Simulation summary

With HSE06 on r2SCAN geometries, we obtain for a Ga atom (bonded to 4 O; 3.67 Å from the defect) at interstitial H (charge -1; as H on metal; nearest metals Zn at 1.6 Å, Zn at 1.7 Å, In at 3.2 Å, In at 3.4 Å and Zn at 3.4 Å) in a-InGaZnO4 at a low density of 5.53 g/cm³ (remark: such values missed their lab check; a learned potential made the glass; usually not the lowest form at this charge) a C_Q(⁷¹Ga) of -24.2 MHz.

Calculations on Li(Mg) in rocksalt MgO (in its lowest form at each charge) with DFT-HSE06 (remark: not checked against measurements) yield a one third of the trace of the isotropic elastic dipole tensor, Tr(P)/3, in the -1 charge state with the Fermi energy at the valence-band edge (positive if the defect expands the lattice) of 0.3 eV.

Calculations on Ti3Pd5 (P4/mmm) with DFT-r2SCAN (remark: the lattice has imaginary phonons at 295 K in one or more functionals) yield a unit-cell edge length a of 3.275 angstrom and a c-axis lattice parameter of 11.454 angstrom. As measured, it has a = 3.263, c = 11.436 Å (tetragonal tP8).

With harmonic transition-state theory on optB88-vdW//rev-vdW-DF2, we obtain for the reaction SiClCH2CHCH2* → SiCH2CHCH2* + Cl* on Si-terminated PtSi(011) (axes b < a < c) (remark: the same calculation in rev-vdW-DF2 missed its lab check on barriers; the barrier may be far too high, as the path may not begin at the reactant's lowest pose) a log10 of the forward rate constant in s⁻¹ at 200 °C of 5.8, a log10 of the forward rate constant in s⁻¹ at 300 °C of 7.0, a log10 of the forward rate constant in s⁻¹ at 400 °C of 7.8 and a log10 kb (s⁻¹ per site, unit coverages) at 300 °C of 5.7.

Calculations on As on O's site in beta-Ga2O3 (C2/m) (threefold (two tetrahedral Ga neighbors) O site, charge -1, As relaxed off the site, no free-carrier scattering, 1e20 defects/cm³, 300 K, relaxation-time approximation) with r2SCAN + T-matrix and Boltzmann transport (remark: this method missed its lab check on dopants that give free carriers; the defect's scattering is probably a little low) yield a phonon frequency at 50% cumulative lattice thermal conductivity of 2.0 THz and a MFP below which phonons contribute 50% of the lattice thermal conductivity of 84 nm.

Calculations on the reaction Al(N(CH3)2)(CH3)* → Al(CH3)* + N(CH3)2* on Al-terminated Al3Ta(110) with r2SCAN+rVV10//rev-vdW-DF2 (remark: the same calculation in rev-vdW-DF2 missed its lab check) yield an activation energy from the adsorbed reactant of 1.04 eV.

Calculations on gaseous ZnMe(SH) with PBE0-D3(BJ) yield a d_Zn-C (central atom-ligand bond) of 1.919 angstrom, a d_Zn-S (central atom-ligand bond) of 2.159 angstrom, an IAO charge on the central Zn of 1.18 e and an atoms-in-molecules (AIM) charge of the central Zn atom of 0.84 e.

Calculations on CuCl⁻ formation by electron attachment to gas-phase CuCl2 with loss of a neutral chlorine atom with CCSD(T)//ωB97X-D3(BJ) (remark: not checked against measurements) yield a thermodynamic energy threshold E_thr at 0 K of 1.15 eV.

With ωB97M-V//r2SCAN+rVV10, we obtain for the reaction Hf* + 4 Cl* + NMe3(g) → Hf vacancy + HfCl4(NMe3)(g) at a top Hf atom (originally bonded to 4 O and 3 Cl) on chlorinated monoclinic HfO2(-111), with 9.2 Cl per nm² (1.31 nm² cell) (remark: not checked against measurements; includes the strain of a crowded layer; may include a rearrangement of the surface) a total reaction energy per atom removed of 0.62 eV.

With transition-state theory on rev-vdW-DF2//r2SCAN+rVV10, we obtain for the reaction Si2Cl6 → Si(SiCl3)Cl2* + Cl* at a full inhibitor layer of (dimethylamino)trimethylsilane (bound by SiMe3(NMe2) → SiC5H14N* + ½ H2; 2.0 per nm²), less one molecule per cell, on clean tungsten (110) surface (1.48 nm² cell, gas at 10 Pa) (remark: not checked against measurements; an unconfirmed saddle; its electronic state is in doubt; other bonds change too; with estimated vibrations) a log10 of the net rate per site in s⁻¹ at 250 °C, for this reaction in the absence of competing ones of 4.1, a log10 of the net rate per site in s⁻¹ at 400 °C, for this reaction in the absence of competing ones of 4.1 and a log10 of the net rate per site in s⁻¹ at 550 °C, for this reaction in the absence of competing ones of 4.0.

With transition-state theory on optB88-vdW//r2SCAN+rVV10, we obtain for (2,4-dimethylpentadienyl)(ethylcyclopentadienyl)ruthenium adsorbed on a full inhibitor layer of acetylacetone (enol) (bound by Hacac → C5H7O2* + ½ H2; 2.5 per nm²), less one molecule per cell, on clean ruthenium (0001) surface (1.57 nm² cell) (remark: not checked against measurements; with estimated vibrations) an Ea(molecular desorption, 250 °C) in the Arrhenius rate law of 1.06 eV, a log10 of the rate constant for non-dissociative desorption in s⁻¹ at 150 °C of 6.2, a log10 of the rate constant for non-dissociative desorption in s⁻¹ at 250 °C of 8.7 and a log10 of the rate constant for non-dissociative desorption in s⁻¹ at 350 °C of 10.3.

With HSE06 ΔSCF on r2SCAN+rVV10 geometries, we obtain for an O atom (bonded to C; 4.2 Å above the adsorbate-free surface's top heavy atom; one of 3 alike) of intact adsorbed Mo(CO)6 on adsorbate-free Si(100) with buckled Si-Si dimers in a p(2×2) arrangement (coverage 0.85 per nm²) (remark: not checked against measurements; at best metastable, as a reacted form is lower; less sure, as electrons probably drifted into a level that the hole pulls down) a core-level O 1s binding-energy shift (relative to O bonded to C in gaseous hexacarbonylmolybdenum) of -1.13 eV.